{"compound": "Au1 Ba2 In1 O4", "space_group": "P4/mmm, No. 123", "method": "r2SCAN", "distance between the nearest gold and oxygen atoms [Å]": 2.00, "distance between the nearest indium and oxygen atoms [Å]": 2.08, "distance between the nearest barium and oxygen atoms [Å]": 2.83}
{"compound": "Ba3Mo2O9", "space_group": "R-3c", "method": "r2SCAN", "distance between the nearest molybdenum and oxygen atoms [Å]": 1.80, "distance between the nearest barium and oxygen atoms [Å]": 2.80}
{"compound": "La3WO7", "space_group": "P21/m", "method": "r²SCAN+U", "distance between the nearest tungsten and oxygen atoms [Å]": 1.92, "distance between the nearest lanthanum and oxygen atoms [Å]": 2.32}
{"compound": "Cd2 Hg1 S1 Se2", "space_group": "Cmc21, No. 36", "method": "r²SCAN+rVV10", "distance between the nearest cadmium and sulfur atoms [Å]": 2.53, "distance between the nearest mercury and sulfur atoms [Å]": 2.55, "distance between the nearest cadmium and selenium atoms [Å]": 2.64}
{"compound": "Be1 Mg1 Se2", "space_group": "Cm, No. 8", "method": "r2SCAN", "distance between the nearest beryllium and selenium atoms [Å]": 2.23, "distance between the nearest magnesium and selenium atoms [Å]": 2.53}
{"compound": "HfS2 (hafnium disulfide)", "space_group": "P21/m, No. 11", "method": "r2SCAN", "distance between the nearest hafnium and sulfur atoms [Å]": 2.53}
{"compound": "CaHBr (calcium hydride bromide)", "space_group": "P4/nmm, No. 129", "method": "r²SCAN+rVV10", "distance between the nearest calcium and hydrogen atoms [Å]": 2.31, "distance between the nearest calcium and bromine atoms [Å]": 3.01}
{"compound": "Mo1 N1 Zr1", "space_group": "P4/nmm, No. 129", "method": "r2SCAN", "distance between the nearest molybdenum and nitrogen atoms [Å]": 2.20, "distance between the nearest zirconium and nitrogen atoms [Å]": 2.28}
{"compound": "AgIrTeO6", "space_group": "P-31c", "method": "r2SCAN", "distance between the nearest tellurium and oxygen atoms [Å]": 1.96, "distance between the nearest iridium and oxygen atoms [Å]": 1.97, "distance between the nearest silver and oxygen atoms [Å]": 2.39}
{"compound": "Al2 C2 Ca1", "space_group": "P-3m1, No. 164", "method": "r2SCAN", "distance between the nearest aluminum and carbon atoms [Å]": 2.05, "distance between the nearest calcium and carbon atoms [Å]": 2.69}
{"compound": "K3 O8 V3", "space_group": "P-3m1, No. 164", "method": "r²SCAN+U", "distance between the nearest vanadium and oxygen atoms [Å]": 1.65, "distance between the nearest potassium and oxygen atoms [Å]": 2.57}
{"compound": "Nb3Te2", "space_group": "I4/mmm", "method": "r²SCAN+rVV10", "distance between the nearest niobium and tellurium atoms [Å]": 2.88, "closest Nb–Nb contact distance [Å]": 2.90}
{"compound": "NH4BeF3", "space_group": "P21/c", "method": "r²SCAN+rVV10", "distance between the nearest nitrogen and hydrogen atoms [Å]": 1.02, "distance between the nearest beryllium and fluorine atoms [Å]": 1.50}
{"compound": "PdAsSe", "space_group": "P213", "method": "r2SCAN", "distance between the nearest arsenic and selenium atoms [Å]": 2.43, "distance between the nearest palladium and arsenic atoms [Å]": 2.52}
{"compound": "Ag1 Cu1 O4 Pt1", "space_group": "C2/m, No. 12", "method": "r2SCAN", "distance between the nearest copper and oxygen atoms [Å]": 1.89, "distance between the nearest platinum and oxygen atoms [Å]": 2.02, "distance between the nearest silver and oxygen atoms [Å]": 2.20}
{"compound": "Mg1 O10 P2 Ti2", "space_group": "P21/c, No. 14", "method": "r2SCAN", "distance between the nearest phosphorus and oxygen atoms [Å]": 1.53, "distance between the nearest titanium and oxygen atoms [Å]": 1.73, "distance between the nearest magnesium and oxygen atoms [Å]": 2.05}
{"compound": "Ce2O2Te", "space_group": "I4/mmm", "method": "r2SCAN", "distance between the nearest cerium and oxygen atoms [Å]": 2.36, "distance between the nearest cerium and tellurium atoms [Å]": 3.54}
{"compound": "Eu1 H4 Mg1", "space_group": "Cmc21, No. 36", "method": "r2SCAN", "distance between the nearest magnesium and hydrogen atoms [Å]": 1.87, "distance between the nearest europium and hydrogen atoms [Å]": 2.36}
{"compound": "KAg2FeV2O8", "space_group": "P-3", "method": "r²SCAN+U", "distance between the nearest vanadium and oxygen atoms [Å]": 1.65, "distance between the nearest iron and oxygen atoms [Å]": 2.01, "distance between the nearest silver and oxygen atoms [Å]": 2.32, "distance between the nearest potassium and oxygen atoms [Å]": 2.96}
{"compound": "VN (vanadium nitride)", "space_group": "I41md, No. 109", "method": "r2SCAN", "distance between the nearest vanadium and nitrogen atoms [Å]": 2.04}
{"compound": "Bi1 Li1 O4 Pd2", "space_group": "P4/nmm, No. 129", "method": "r2SCAN", "distance between the nearest lithium and oxygen atoms [Å]": 1.94, "distance between the nearest palladium and oxygen atoms [Å]": 2.02, "distance between the nearest bismuth and oxygen atoms [Å]": 2.23}
{"compound": "Cd1 Hg3 Te4", "space_group": "Pmn21, No. 31", "method": "r²SCAN+rVV10", "distance between the nearest cadmium and tellurium atoms [Å]": 2.82, "distance between the nearest mercury and tellurium atoms [Å]": 2.83}
{"compound": "As1 Au1 Cs1", "space_group": "Cmce, No. 64", "method": "r²SCAN+rVV10", "distance between the nearest gold and arsenic atoms [Å]": 2.48, "distance between the nearest cesium and arsenic atoms [Å]": 3.51}
{"compound": "Cu1 Sb2 Yb1", "space_group": "P4/nmm, No. 129", "method": "r2SCAN", "distance between the nearest copper and antimony atoms [Å]": 2.62, "closest Sb–Sb contact distance [Å]": 3.06, "distance between the nearest ytterbium and antimony atoms [Å]": 3.19}
{"compound": "CdI2-type magnesium chloride", "method": "r²SCAN+rVV10", "distance between the nearest magnesium and chlorine atoms [Å]": 2.50}
{"compound": "Nb2CS2", "space_group": "R-3m", "method": "r²SCAN+rVV10", "distance between the nearest niobium and carbon atoms [Å]": 2.24, "distance between the nearest niobium and sulfur atoms [Å]": 2.49}
{"compound": "Cu1 S4 Sc1 Ti1", "space_group": "Imma, No. 74", "method": "r2SCAN", "distance between the nearest copper and sulfur atoms [Å]": 2.27, "distance between the nearest titanium and sulfur atoms [Å]": 2.43, "distance between the nearest scandium and sulfur atoms [Å]": 2.54}
{"compound": "Mo1 O9 Sn2 Sr3", "space_group": "C2/m, No. 12", "method": "r²SCAN+U", "distance between the nearest molybdenum and oxygen atoms [Å]": 1.99, "distance between the nearest tin and oxygen atoms [Å]": 2.02, "distance between the nearest strontium and oxygen atoms [Å]": 2.62}
{"compound": "O20 Sn7 Ti3", "space_group": "Cmmm, No. 65", "method": "r2SCAN", "distance between the nearest titanium and oxygen atoms [Å]": 1.97, "distance between the nearest tin and oxygen atoms [Å]": 2.04}
{"compound": "thiospinel FeRh2S4", "method": "r2SCAN", "distance between the nearest iron and sulfur atoms [Å]": 2.32, "distance between the nearest rhodium and sulfur atoms [Å]": 2.38}
{"compound": "SrVO3", "space_group": "P4/mbm", "method": "r²SCAN+U", "distance between the nearest vanadium and oxygen atoms [Å]": 1.84, "distance between the nearest strontium and oxygen atoms [Å]": 2.70}
{"compound": "Cd1 Ga1 Sb1 Te1", "space_group": "R3m, No. 160", "method": "r²SCAN+rVV10", "distance between the nearest gallium and tellurium atoms [Å]": 2.66, "distance between the nearest gallium and antimony atoms [Å]": 2.68, "distance between the nearest cadmium and antimony atoms [Å]": 2.78}